Within LAK on r²SCAN geometries, an O atom (neighbours Ga at 1.82 Å (which has 3 O), Ga at 1.85 Å (4 O), Zn at 1.97 Å (4 O); 2.85 Å from the defect) at an O vacancy (charge +1; the missing O was bonded to 1 In, 1 Ga and 1 Zn; nearest metals Ga at 1.7 Å, Zn at 2.1 Å, In at 2.4 Å, Zn at 3.0 Å and Ga at 3.5 Å) in amorphous InGaZnO4 (remark: not checked against measurements; a learned potential made the glass; this form is never the stable one in HSE06) is found to have a ¹⁷O a_iso of -42.3 MHz, a smallest-magnitude principal component of the oxygen-17 hyperfine interaction of -32.4 MHz, a ¹⁷O hyperfine tensor eigenvalue of second-largest magnitude of -32.5 MHz and a principal ¹⁷O hyperfine coupling constant of largest magnitude of -62.0 MHz.

Within HSE06 on r²SCAN geometries, an O atom (neighbours In at 2.14 Å (which has 4 O), In at 2.28 Å (6 O), In at 2.32 Å (5 O), In at 2.32 Å (6 O); 2.75 Å from the defect) at an O vacancy (charge +1; the missing O was bonded to 2 In and 2 Zn; nearest metals Zn at 2.0 Å, In at 2.1 Å, In at 2.3 Å, Zn at 2.5 Å and In at 3.2 Å) in a-In–Ga–Zn–O with cation ratio In:Ga:Zn = 1:1:2 (remark: not checked against measurements; a learned potential made the glass; this form is never the stable one in HSE06) is found to have a ¹⁷O a_iso of -66.8 MHz, a smallest-magnitude principal component of the oxygen-17 hyperfine interaction of -57.0 MHz, a ¹⁷O hyperfine tensor eigenvalue of second-largest magnitude of -58.1 MHz and a principal ¹⁷O hyperfine coupling constant of largest magnitude of -85.2 MHz.

Within HSE06 on r²SCAN geometries, an O atom (neighbours Ga at 1.78 Å (which has 3 O), Ga at 1.82 Å (4 O); 2.78 Å from the defect) at an O vacancy holding two H (charge +1; as H2; the missing O was bonded to 2 Ga and 2 Zn; nearest metals Ga at 1.9 Å, Zn at 2.4 Å, Zn at 3.0 Å, Zn at 3.0 Å and Ga at 3.1 Å) in amorphous ternary oxide containing gallium and zinc in a mole ratio of 1 to 1 (remark: not checked against measurements; a learned potential made the glass; this form is never the stable one in HSE06) is found to have a ¹⁷O a_iso of -49.1 MHz, a smallest-magnitude principal component of the oxygen-17 hyperfine interaction of -39.2 MHz, a ¹⁷O hyperfine tensor eigenvalue of second-largest magnitude of -39.4 MHz and a principal ¹⁷O hyperfine coupling constant of largest magnitude of -68.7 MHz.

An O atom (neighbours Ga at 1.80 Å (which has 3 O), Zn at 2.10 Å (4 O), In at 2.32 Å (6 O), In at 2.34 Å (6 O); 2.58 Å from the defect) at an O vacancy (charge +1; the missing O was bonded to 1 In, 1 Ga and 2 Zn; nearest metals Ga at 1.7 Å, Zn at 1.8 Å, Zn at 2.0 Å, In at 2.6 Å and Zn at 3.3 Å) in amorphous In-Ga-Zn oxide (In:Ga:Zn = 5:1:6) was studied in HSE06 on r²SCAN geometries (remark: not checked against measurements; a learned potential made the glass; this form is never the stable one in HSE06), where its ¹⁷O a_iso equals -27.3 MHz, its smallest-magnitude principal component of the oxygen-17 hyperfine interaction equals -17.0 MHz, its ¹⁷O hyperfine tensor eigenvalue of second-largest magnitude equals -17.1 MHz and its principal ¹⁷O hyperfine coupling constant of largest magnitude equals -47.9 MHz.

An O atom (neighbours Zn at 1.89 Å (which has 3 O), Zn at 2.00 Å (4 O), Zn at 2.05 Å (5 O), Zn at 2.08 Å (5 O); 2.73 Å from the defect) at an O vacancy (charge +1; the missing O was bonded to 1 Ga and 3 Zn; nearest metals Zn at 1.6 Å, Zn at 1.9 Å, Zn at 2.2 Å, Ga at 3.2 Å and Zn at 3.2 Å) in amorphous ternary oxide containing gallium and zinc in a mole ratio of 1 to 2 was studied in r2SCAN (remark: not checked against measurements; a learned potential made the glass; this form is never the stable one in HSE06), where its ¹⁷O a_iso equals -57.8 MHz, its smallest-magnitude principal component of the oxygen-17 hyperfine interaction equals -44.5 MHz, its ¹⁷O hyperfine tensor eigenvalue of second-largest magnitude equals -44.7 MHz and its principal ¹⁷O hyperfine coupling constant of largest magnitude equals -84.3 MHz.

An O atom (neighbours Ga at 1.89 Å (which has 4 O), In at 2.20 Å (5 O), In at 2.24 Å (5 O); 2.34 Å from the defect) at an O vacancy (charge +1; the missing O was bonded to 3 In; nearest metals In at 2.0 Å, In at 2.2 Å, In at 2.8 Å, Ga at 3.3 Å and Ga at 3.9 Å) in a-In–Ga–Zn–O with cation ratio In:Ga:Zn = 1:2:1 was studied in LAK on r²SCAN geometries (remark: not checked against measurements; a learned potential made the glass; this form is never the stable one in HSE06), where its ¹⁷O a_iso equals -78.1 MHz, its smallest-magnitude principal component of the oxygen-17 hyperfine interaction equals -68.1 MHz, its ¹⁷O hyperfine tensor eigenvalue of second-largest magnitude equals -68.7 MHz and its principal ¹⁷O hyperfine coupling constant of largest magnitude equals -97.5 MHz.

Within HSE06 on r²SCAN geometries, an O atom (neighbours Ga at 1.92 Å (which has 3 O), Zn at 1.95 Å (4 O), Zn at 2.09 Å (4 O), Zn at 2.11 Å (4 O); 2.79 Å from the defect) at an O vacancy (charge +1; the missing O was bonded to 1 In, 2 Ga and 1 Zn; nearest metals Ga at 1.7 Å, Zn at 2.2 Å, In at 2.6 Å, Ga at 2.8 Å and Ga at 3.1 Å) in a-In–Ga–Zn–O with cation ratio In:Ga:Zn = 1:3:6 (remark: not checked against measurements; a learned potential made the glass; this form is never the stable one in HSE06) is found to have a ¹⁷O a_iso of -91.0 MHz, a smallest-magnitude principal component of the oxygen-17 hyperfine interaction of -80.0 MHz, a ¹⁷O hyperfine tensor eigenvalue of second-largest magnitude of -80.0 MHz and a principal ¹⁷O hyperfine coupling constant of largest magnitude of -114 MHz.

An O atom (neighbours Ga at 1.84 Å (which has 4 O), Ga at 1.88 Å (3 O), Zn at 2.00 Å (4 O); 2.92 Å from the defect) at an O vacancy (charge +1; the missing O was bonded to 2 Ga and 2 Zn; nearest metals Zn at 1.6 Å, Ga at 1.8 Å, Ga at 2.3 Å, Zn at 2.4 Å and Ga at 3.4 Å) in a-In–Ga–Zn–O with cation ratio In:Ga:Zn = 1:3:2 was studied in HSE06 on r²SCAN geometries (remark: not checked against measurements; a learned potential made the glass; this form is never the stable one in HSE06), where its ¹⁷O a_iso equals -57.5 MHz, its smallest-magnitude principal component of the oxygen-17 hyperfine interaction equals -46.7 MHz, its ¹⁷O hyperfine tensor eigenvalue of second-largest magnitude equals -47.2 MHz and its principal ¹⁷O hyperfine coupling constant of largest magnitude equals -78.7 MHz.

An O atom (neighbours Ga at 1.86 Å (which has 3 O), Zn at 2.12 Å (5 O), In at 2.20 Å (5 O), In at 2.20 Å (6 O); 2.69 Å from the defect) at an O vacancy (charge +1; the missing O was bonded to 2 Ga and 1 Zn; nearest metals Ga at 1.6 Å, Ga at 1.9 Å, Zn at 2.1 Å, Zn at 3.0 Å and In at 3.2 Å) in a-In–Ga–Zn–O with cation ratio In:Ga:Zn = 2:1:2 was studied in r2SCAN (remark: not checked against measurements; a learned potential made the glass; this form is never the stable one in HSE06), where its ¹⁷O a_iso equals -41.5 MHz, its smallest-magnitude principal component of the oxygen-17 hyperfine interaction equals -32.7 MHz, its ¹⁷O hyperfine tensor eigenvalue of second-largest magnitude equals -32.9 MHz and its principal ¹⁷O hyperfine coupling constant of largest magnitude equals -58.9 MHz.

An O atom (neighbours Zn at 1.99 Å (which has 4 O), Zn at 2.16 Å (5 O), In at 2.21 Å (5 O), In at 2.22 Å (6 O); 2.57 Å from the defect) with the most spin in its sphere at interstitial H (charge 0; as H on metal; nearest metals Zn at 1.7 Å, Zn at 1.7 Å, Zn at 3.3 Å, Ga at 3.4 Å and In at 3.5 Å) in a-In–Ga–Zn–O with cation ratio In:Ga:Zn = 1:1:4 was studied in HSE06 on r²SCAN geometries (remark: a learned potential made the glass; the structure isn't a minimum in HSE06; this form is never the stable one in HSE06), where its ¹⁷O a_iso equals -22.0 MHz, its smallest-magnitude principal component of the oxygen-17 hyperfine interaction equals 18.0 MHz, its ¹⁷O hyperfine tensor eigenvalue of second-largest magnitude equals 19.0 MHz and its principal ¹⁷O hyperfine coupling constant of largest magnitude equals -104 MHz.

An O atom (neighbours Ga at 1.87 Å (which has 5 O), Ga at 1.89 Å (5 O), Ga at 1.93 Å (3 O); 2.9 Å from the defect) at an O vacancy (charge +1; the missing O was bonded to 3 Ga; nearest metals Ga at 1.6 Å, Ga at 2.8 Å, Ga at 2.9 Å, Ga at 3.2 Å and Ga at 3.3 Å) in Ga2O3 in the amorphous phase was studied in r2SCAN (remark: not checked against measurements; a learned potential made the glass; this form is never the stable one in HSE06), where its ¹⁷O a_iso equals -38.7 MHz, its smallest-magnitude principal component of the oxygen-17 hyperfine interaction equals -27.9 MHz, its ¹⁷O hyperfine tensor eigenvalue of second-largest magnitude equals -28.2 MHz and its principal ¹⁷O hyperfine coupling constant of largest magnitude equals -60.1 MHz.

An O atom (neighbours In at 2.12 Å (which has 5 O), In at 2.22 Å (5 O), In at 2.24 Å (5 O), In at 2.50 Å (6 O); 3.56 Å from the defect) at an O vacancy holding one H (charge 0; as H on metal; the missing O was bonded to 3 In; nearest metals In at 2.1 Å, In at 2.5 Å, In at 2.5 Å, In at 3.3 Å and In at 3.6 Å) in In2O3 in the amorphous phase was studied in LAK on r²SCAN geometries (remark: not checked against measurements; a learned potential made the glass; it may ionize in a larger cell; this form is never the stable one in HSE06), where its ¹⁷O a_iso equals -45.1 MHz, its smallest-magnitude principal component of the oxygen-17 hyperfine interaction equals -35.5 MHz, its ¹⁷O hyperfine tensor eigenvalue of second-largest magnitude equals -35.9 MHz and its principal ¹⁷O hyperfine coupling constant of largest magnitude equals -63.9 MHz.

An O atom (neighbours Zn at 1.97 Å (which has 4 O), Zn at 2.02 Å (4 O), Zn at 2.04 Å (4 O), Zn at 2.12 Å (3 O); 2.35 Å from the defect) with the most spin in its sphere at an O vacancy holding two H (charge +1; as two H on metals; the missing O was bonded to 4 Zn; nearest metals Zn at 1.8 Å, Zn at 1.9 Å, Zn at 2.3 Å, Zn at 2.4 Å and Zn at 3.1 Å) in amorphous ternary oxide containing indium and zinc in a mole ratio of 1 to 5 was studied in LAK on r²SCAN geometries (remark: a learned potential made the glass; the structure isn't a minimum in HSE06; this form is never the stable one in HSE06), where its ¹⁷O a_iso equals -43.0 MHz, its smallest-magnitude principal component of the oxygen-17 hyperfine interaction equals -16.0 MHz, its ¹⁷O hyperfine tensor eigenvalue of second-largest magnitude equals -16.0 MHz and its principal ¹⁷O hyperfine coupling constant of largest magnitude equals -96.0 MHz.

Within LAK on r²SCAN geometries, an O atom (neighbours Zn at 1.94 Å (which has 4 O), Zn at 2.05 Å (4 O), Zn at 2.07 Å (4 O), In at 2.30 Å (5 O); 2.68 Å from the defect) at an O vacancy (charge +1; the missing O was bonded to 2 In and 2 Zn; nearest metals Zn at 1.8 Å, Zn at 2.3 Å, In at 2.4 Å, In at 2.6 Å and Zn at 2.8 Å) in amorphous ternary oxide containing indium and zinc in a mole ratio of 1 to 3 (remark: not checked against measurements; a learned potential made the glass; it may ionize in a larger cell; this form is never the stable one in HSE06) is found to have a ¹⁷O a_iso of -73.3 MHz, a smallest-magnitude principal component of the oxygen-17 hyperfine interaction of -67.3 MHz, a ¹⁷O hyperfine tensor eigenvalue of second-largest magnitude of -67.6 MHz and a principal ¹⁷O hyperfine coupling constant of largest magnitude of -85.0 MHz.

An O atom (neighbours Ga at 1.86 Å (which has 4 O), Ga at 1.92 Å (3 O), Ga at 1.92 Å (4 O); 2.67 Å from the defect) at an O vacancy (charge +1; the missing O was bonded to 1 In and 2 Ga; nearest metals In at 1.4 Å, Ga at 1.8 Å, Ga at 3.2 Å, Ga at 3.3 Å and Ga at 3.4 Å) in a-In–Ga–Zn–O with cation ratio In:Ga:Zn = 1:4:1 was studied in LAK on r²SCAN geometries (remark: not checked against measurements; a learned potential made the glass; this form is never the stable one in HSE06), where its ¹⁷O a_iso equals -51.6 MHz, its smallest-magnitude principal component of the oxygen-17 hyperfine interaction equals -40.4 MHz, its ¹⁷O hyperfine tensor eigenvalue of second-largest magnitude equals -40.8 MHz and its principal ¹⁷O hyperfine coupling constant of largest magnitude equals -73.7 MHz.

Within HSE06 on r²SCAN geometries, an O atom (neighbours Ga at 1.98 Å (which has 5 O), Ga at 2.03 Å (4 O), In at 2.23 Å (7 O), In at 2.27 Å (5 O); 2.59 Å from the defect) at an O vacancy (charge +1; the missing O was bonded to 3 Ga; nearest metals Ga at 1.8 Å, Ga at 2.0 Å, Ga at 2.2 Å, In at 3.3 Å and Ga at 3.4 Å) in amorphous ternary oxide containing indium and gallium in a mole ratio of 1 to 2 (remark: not checked against measurements; a learned potential made the glass; this form is never the stable one in HSE06) is found to have a ¹⁷O a_iso of -59.2 MHz, a smallest-magnitude principal component of the oxygen-17 hyperfine interaction of -45.3 MHz, a ¹⁷O hyperfine tensor eigenvalue of second-largest magnitude of -45.4 MHz and a principal ¹⁷O hyperfine coupling constant of largest magnitude of -87.0 MHz.

Within HSE06 on r²SCAN geometries, an O atom (neighbours Ga at 1.81 Å (which has 4 O), Ga at 1.85 Å (4 O), In at 2.15 Å (5 O); 2.57 Å from the defect) at interstitial H (charge 0; as H on metal; nearest metals Ga at 2.2 Å, Ga at 2.9 Å, In at 3.1 Å, Ga at 3.3 Å and Ga at 3.3 Å) in amorphous ternary oxide containing indium and gallium in a mole ratio of 1 to 5 (remark: a learned potential made the glass; the structure isn't a minimum in HSE06; this form is never the stable one in HSE06) is found to have a ¹⁷O a_iso of -17.7 MHz, a smallest-magnitude principal component of the oxygen-17 hyperfine interaction of -9.4 MHz, a ¹⁷O hyperfine tensor eigenvalue of second-largest magnitude of -9.8 MHz and a principal ¹⁷O hyperfine coupling constant of largest magnitude of -33.9 MHz.

An O atom (neighbours Ga at 1.80 Å (which has 3 O), Ga at 1.82 Å (4 O), Zn at 2.08 Å (5 O); 3.03 Å from the defect) at an O vacancy (charge +1; the missing O was bonded to 2 Ga and 1 Zn; nearest metals Ga at 1.9 Å, Ga at 1.9 Å, Zn at 2.6 Å, Ga at 3.1 Å and Ga at 3.3 Å) in amorphous Ga-Zn oxide (Ga:Zn = 5:1) was studied in LAK on r²SCAN geometries (remark: not checked against measurements; a learned potential made the glass; this form is never the stable one in HSE06), where its ¹⁷O a_iso equals -16.0 MHz, its smallest-magnitude principal component of the oxygen-17 hyperfine interaction equals -3.4 MHz, its ¹⁷O hyperfine tensor eigenvalue of second-largest magnitude equals -3.8 MHz and its principal ¹⁷O hyperfine coupling constant of largest magnitude equals -40.7 MHz.

Within HSE06 on r²SCAN geometries, an O atom (neighbours Zn at 1.92 Å (which has 4 O), Zn at 1.97 Å (4 O), In at 2.09 Å (5 O), Zn at 2.19 Å (5 O); 2.55 Å from the defect) at interstitial H (charge 0; as H on metal; nearest metals Zn at 1.7 Å, Zn at 1.8 Å, In at 2.4 Å, Zn at 3.2 Å and In at 3.3 Å) in amorphous ternary oxide containing indium and zinc in a mole ratio of 1 to 1 (remark: a learned potential made the glass; the structure isn't a minimum in HSE06; this form is never the stable one in HSE06) is found to have a ¹⁷O a_iso of -16.7 MHz, a smallest-magnitude principal component of the oxygen-17 hyperfine interaction of 10.6 MHz, a ¹⁷O hyperfine tensor eigenvalue of second-largest magnitude of 11.3 MHz and a principal ¹⁷O hyperfine coupling constant of largest magnitude of -72.0 MHz.

An O atom (neighbours In at 2.18 Å (which has 5 O), In at 2.21 Å (6 O), In at 2.23 Å (6 O), Zn at 2.30 Å (5 O); 4.8 Å from the defect) at an O vacancy holding one H (charge 0; as H on metal; the missing O was bonded to 3 In and 1 Zn; nearest metals Zn at 1.6 Å, In at 2.1 Å, In at 2.2 Å, In at 3.6 Å and In at 3.6 Å) in a-In–Ga–Zn–O with cation ratio In:Ga:Zn = 4:1:1 was studied in HSE06 on r²SCAN geometries (remark: not checked against measurements; a learned potential made the glass; this form is never the stable one in HSE06), where its ¹⁷O a_iso equals -52.5 MHz, its smallest-magnitude principal component of the oxygen-17 hyperfine interaction equals -38.0 MHz, its ¹⁷O hyperfine tensor eigenvalue of second-largest magnitude equals -38.9 MHz and its principal ¹⁷O hyperfine coupling constant of largest magnitude equals -80.6 MHz.

An O atom (neighbours Zn at 1.89 Å (which has 4 O), Zn at 1.89 Å (3 O), Zn at 1.91 Å (4 O); 3.76 Å from the defect) at an O vacancy (charge +1; the missing O was bonded to 4 Zn; nearest metals Zn at 1.6 Å, Zn at 2.1 Å, Zn at 2.7 Å, Zn at 2.7 Å and Ga at 3.2 Å) in amorphous Ga-Zn oxide (Ga:Zn = 1:5) was studied in r2SCAN (remark: not checked against measurements; a learned potential made the glass; this form is never the stable one in HSE06), where its ¹⁷O a_iso equals -25.7 MHz, its smallest-magnitude principal component of the oxygen-17 hyperfine interaction equals -17.7 MHz, its ¹⁷O hyperfine tensor eigenvalue of second-largest magnitude equals -18.2 MHz and its principal ¹⁷O hyperfine coupling constant of largest magnitude equals -41.1 MHz.

An O atom (neighbours Zn at 2.00 Å (which has 4 O), Zn at 2.05 Å (4 O), In at 2.14 Å (5 O), In at 2.29 Å (4 O); 2.5 Å from the defect) at an O vacancy (charge +1; the missing O was bonded to 3 In and 1 Ga; nearest metals In at 2.0 Å, In at 2.2 Å, In at 2.3 Å, Ga at 2.9 Å and Zn at 3.2 Å) in amorphous In-Ga-Zn oxide (In:Ga:Zn = 3:1:2) was studied in LAK on r²SCAN geometries (remark: not checked against measurements; a learned potential made the glass; this form is never the stable one in HSE06), where its ¹⁷O a_iso equals -86.0 MHz, its smallest-magnitude principal component of the oxygen-17 hyperfine interaction equals -69.0 MHz, its ¹⁷O hyperfine tensor eigenvalue of second-largest magnitude equals -69.0 MHz and its principal ¹⁷O hyperfine coupling constant of largest magnitude equals -118 MHz.

An O atom (neighbours Ga at 1.84 Å (which has 4 O), In at 2.12 Å (5 O), In at 2.20 Å (5 O); 2.53 Å from the defect) at an O vacancy (charge +1; the missing O was bonded to 2 In and 1 Ga; nearest metals In at 1.9 Å, In at 2.0 Å, Ga at 2.3 Å, Ga at 3.6 Å and Ga at 3.6 Å) in amorphous ternary oxide containing indium and gallium in a mole ratio of 1 to 1 was studied in LAK on r²SCAN geometries (remark: not checked against measurements; a learned potential made the glass; this form is never the stable one in HSE06), where its ¹⁷O a_iso equals -50.8 MHz, its smallest-magnitude principal component of the oxygen-17 hyperfine interaction equals -42.5 MHz, its ¹⁷O hyperfine tensor eigenvalue of second-largest magnitude equals -42.9 MHz and its principal ¹⁷O hyperfine coupling constant of largest magnitude equals -66.9 MHz.

Within LAK on r²SCAN geometries, an O atom (neighbours Ga at 1.86 Å (which has 5 O), Zn at 2.01 Å (4 O), In at 2.19 Å (6 O), In at 2.52 Å (6 O); 2.33 Å from the defect) at interstitial H (charge 0; as H on metal; nearest metals Zn at 1.8 Å, In at 2.0 Å, In at 2.7 Å, Zn at 2.9 Å and Zn at 3.6 Å) in amorphous In-Ga-Zn oxide (In:Ga:Zn = 5:1:3) (remark: a learned potential made the glass; the structure isn't a minimum in HSE06; this form is never the stable one in HSE06) is found to have a ¹⁷O a_iso of -33.5 MHz, a smallest-magnitude principal component of the oxygen-17 hyperfine interaction of -17.2 MHz, a ¹⁷O hyperfine tensor eigenvalue of second-largest magnitude of -17.4 MHz and a principal ¹⁷O hyperfine coupling constant of largest magnitude of -65.7 MHz.